Calculated properties

r2SCAN+rVV10 gives a surface Hf atom (bonded to 6 O, and to S of the adsorbate; 1.9 Å below the adsorbate-free surface's top heavy atom) beside reacted H2S (split into SH (on Hf) and H (on O)) on hydroxylated monoclinic HfO2(-111), with 2.3 terminal OH, 2.3 bridging OH and 2.3 H2O per nm² (coverage 0.76 per nm²) (remark: other products may be lower) a shortest Hf–O bond length of 2.02 angstrom, a largest bonded Hf–O distance of 2.69 angstrom and an interatomic distance of the Hf-S bond (substrate to adsorbate) of 2.67 angstrom.